GGA-PBE gives CaCu5-type lanthanum pentanickel (P6/mmm, #191) a density of states within about 0.2 eV of the Fermi level of 0.998 states/eV per atom, a spin polarisation near the Fermi level of -24.15 % and a largest spin moment on one atom of 0.315 μB. HSE06@PBE gives SiGe (C2/c, #15) (1.5 GPa) a calculated smallest direct gap of 1.194 eV. GGA-PBEsol predicts that GdLaAg4Sn4 (P4mm, #99) (under biaxial strain of +2% in the (110) plane, other dimensions fixed) (remark: doubtful) has a density of states within about 0.2 eV of the Fermi level of 0.632 states/eV per atom and a spin polarisation near the Fermi level of -39.30 %. GGA-PBEsol predicts that CsSnBrI2 perovskite (P4/mmm, #123) (under biaxial strain of +1.5% in the (001) plane, other dimensions fixed) (remark: doubtful: the gap is so narrow that the bands may be inverted) has a hole mass (harmonic mean over directions) of 0.030 m_e. GGA-PBE predicts that CdZnS2 (P-4m2, #115) has a static permittivity of 10.0. GGA-PBE predicts that WS3 (P21/c) has an energy of formation of -0.33 eV per atom. PBE+U gives Gd2Co15Ni2 (R-3m, #166) a largest spin moment on one atom of 7.050 μB. PBE+D3(BJ) predicts that InAlAsBi (Pmm2, #25) (remark: without LO-TO splitting) has a top optical phonon of 313 cm⁻¹.